First-principles data

Formula & Space group & Case & Theory & Remark & Result \\
\hline
HfO$_2$ (hafnium dioxide) & Pca2$_1$ & Mg incorporated on the Hf sublattice paired with Ti incorporated on the Hf sublattice & HSE06 & the host may rearrange around Mg_Hf–Ti_Hf(+1); a lower state of Mg_Hf–Ti_Hf(+1) may be missing & magnetic moment (q = +1) 1 Bohr magnetons \\
α-quartz SiO2 & P3221 & Mg on Si's site next to Mg on Si's site & HSE06 & Mg_Si–Mg_Si(-3) may not be converged; Mg_Si–Mg_Si can rearrange into a lower defect & magnetic moment (q = -3) 1 Bohr magnetons \\
wurtzite gallium(III) nitride & - & As incorporated on the N sublattice paired with a missing Ga atom & HSE06 & As_N–v_Ga(0) can rearrange into a lower defect; As_N–v_Ga can rearrange into a lower defect & magnetic moment (q = 0) 1 Bohr magnetons \\
HfZrO$_4$ (HZO) & Pc & W incorporated on the Hf sublattice paired with a missing Hf atom, alloy in an ordered configuration & HSE06 & W_Hf–v_Hf(-5) may not be converged; W_Hf–v_Hf can rearrange into a lower defect; a level of W_Hf–v_Hf may be missing & magnetic moment (q = -5) 3 Bohr magnetons \\
zinc blende gallium(III) arsenide & F$\bar{4}$3m & Cu incorporated on the Ga sublattice paired with a Ga antisite on the As site & HSE06 & Cu_Ga–Ga_As can rearrange into a lower defect; another spin is within 0.1 eV & magnetic moment (q = 0) 0 Bohr magnetons \\
diamond cubic Si & Fd-3m & C on Si's site next to Te on Si's site & HSE06 & - & magnetic moment (q = +1) 1 Bohr magnetons; magnetic moment (q = 0) 0 Bohr magnetons \\
zinc-blende GaP & F-43m & O on P's site next to O on P's site & HSE06 & the host may rearrange around O_P–O_P(0) & magnetic moment (q = 0) 0 Bohr magnetons \\
monoclinic zirconium oxide & P2$_1$/c & Al incorporated on the Zr sublattice paired with La incorporated on the Zr sublattice & HSE06 & - & magnetic moment (q = -2) 0 Bohr magnetons \\
β-Ga2O3 & C2/m & In on Ga's site & HSE06 & - & magnetic moment (q = 0) 0 Bohr magnetons \\
h-boron nitride & - & missing B atom & HSE06 & v_B(-3) may not be converged; v_B can rearrange into a lower defect & magnetic moment (q = -3) 0 Bohr magnetons \\
4H-silicon carbide & - & Be incorporated on the Si sublattice paired with P incorporated on the C sublattice & HSE06 & - & magnetic moment (q = 0) 1 Bohr magnetons; magnetic moment (q = -1) 0 Bohr magnetons \\
θ-aluminium oxide & - & Ga incorporated on the Al sublattice paired with Ga incorporated on the Al sublattice & HSE06 & - & magnetic moment (q = 0) 0 Bohr magnetons \\
rutile SnO2 & P42/mnm & F on O's site next to Ga on Sn's site & HSE06 & - & magnetic moment (q = +1) 1 Bohr magnetons; magnetic moment (q = 0) 0 Bohr magnetons \\
C (carbon) & Fd$\bar{3}$m & Al substitutional paired with an O substitutional & HSE06 & - & magnetic moment (q = +1) 0 Bohr magnetons; magnetic moment (q = 0) 1 Bohr magnetons; magnetic moment (q = -1) 0 Bohr magnetons; magnetic moment (q = -2) 1 Bohr magnetons \\